Simulation summary

Calculations on 119Sn Mössbauer spectroscopy of HfNi15Sn4 (space group No. 123) with r2SCAN yield a mean isomer shift against CaSnO3 or SnO2 of 1.40 mm/s.
Calculations on TiW4Cr (space group C2/m) with r2SCAN yield a field gradient Vzz (Ti) of -0.27 ×10²¹ V/m², a field gradient's asymmetry (Ti) of 0.23, a quadrupole coupling size (Ti) of 1.60 MHz, a highest NQR line (Ti) of 0.340 MHz, a field gradient Vzz (Cr) of -0.25 ×10²¹ V/m² and a field gradient's asymmetry (Cr) of 0.78.
Calculations on LaPd9Cu3 (space group No. 12) with r2SCAN yield a field gradient Vzz (La) of 0.49 ×10²¹ V/m², a field gradient's asymmetry (La) of 0.20, a quadrupole coupling size (La) of 2.43 MHz and a highest NQR line (La) of 0.518 MHz.
With r2SCAN, we obtain for 151Eu Mössbauer spectroscopy of BaEuGa4O8 (space group No. 44) an isomer shift against EuF3 (Eu) of -11.2 mm/s, a quadrupole coupling (Eu) of -15.48 mm/s, a field gradient Vzz (Eu) of -12.3 ×10²¹ V/m² and a field gradient's asymmetry (Eu) of 0.56.
Calculations on SrScBS4 (space group No. 11) with r2SCAN yield a hole mass (along b) of 0.32 m_e, a hole mass (at 10° from the normal to the ab plane) of 1.9 m_e and a hole mass (at 10° from a) of 4.1 m_e.
Calculations on Y2ON (space group C2/c) with r2SCAN yield a mean Bader basin volume (Y) of 13.6 Å³, a mean Bader basin volume (O) of 13.9 Å³ and a mean Bader basin volume (N) of 15.7 Å³.
Calculations on LiPb2Br4Cl (space group No. 12) with r2SCAN shifted to the HSE06 gap+SOC yield an onset of direct absorption at 1 per μm of 3.31 eV, a calculated onset above band gap of 0.22 eV, an onset of direct absorption at 10 per μm of 3.69 eV, a direct absorption at 589 nm of 0.00 per μm and an efficiency of an ideal solar cell 0.5 μm thick by direct absorption of 2.0 %.
Calculations on SrNi2Ga9 (space group P6/mmm) with r2SCAN yield a permittivity at 633 nm (ε1) of -16 and a permittivity at 633 nm (ε2) of 35.